Q: What does r2SCAN give for Pb$_2$GaSbO$_6$ (space group R3)?
A: The electronic dielectric permittivity ε$_{el}$ (r2SCAN meta-GGA) is 5.59.

Task: estimate the r2SCAN result for BaSb$_2$O$_6$ (space group P6$_3$/mcm).
Answer: electronic dielectric permittivity ε$_{el}$ (r2SCAN meta-GGA) 3.24

Task: estimate the r2SCAN result for Cs2Ag2BeP2 (space group C2/m).
Answer: electronic dielectric permittivity ε$_{el}$ (r2SCAN meta-GGA) 4.40

Q: What does r2SCAN give for AcCuMgS$_3$ (space group Cmcm)?
A: The electronic dielectric permittivity ε$_{el}$ (r2SCAN meta-GGA) is 6.75.

Q: What does r2SCAN give for CsZnAuS$_2$ (space group Cmme)?
A: The electronic dielectric permittivity ε$_{el}$ (r2SCAN meta-GGA) is 5.12.

Q: What does r2SCAN give for Pb$_2$BiSbO$_6$ (space group R-3)?
A: The electronic dielectric permittivity ε$_{el}$ (r2SCAN meta-GGA) is 6.05.

Task: estimate the r2SCAN result for Li$_4$Cu$_2$Se$_3$ (space group I4/mmm).
Answer: electronic dielectric permittivity ε$_{el}$ (r2SCAN meta-GGA) 5.64

Q: What does r2SCAN give for double perovskite Cs$_2$AgGaBr$_6$ (space group Fm-3m)?
A: The electronic dielectric permittivity ε$_{el}$ (r2SCAN meta-GGA) is 4.56.